First-principles data

Compound & Space group & System & Method & Remark & Distance between the Si-Si neighbours that the load stretches most (at 0% shear strain) [Å] & Distance between the Si-Si neighbours that the load stretches most (at 1.4% shear strain) [Å] & Distance between the Si-Si neighbours that the load stretches most (at 3.5% shear strain) [Å] & Distance between the Si-Si neighbours that the load stretches most (at 7% shear strain) [Å] & Distance between the Si-Si neighbours that the load stretches most (at 10.5% shear strain) [Å] & Distance between the Si-Si neighbours that the load stretches most (at 14% shear strain) [Å] \\
\hline
elemental silicon & Fd$\bar{3}$m & ordered alloy with oxygen at a site fraction x = 1/16 on the silicon sublattice, neutral Si15O cell of symmetry Imm2, in shear on (111) along [11-2], other stresses relaxed & r²SCAN & the cell distorts with no load, and only one orientation of that was followed & 2.299 & 2.303 & 2.308 & 2.318 & 2.328 & 2.338 \\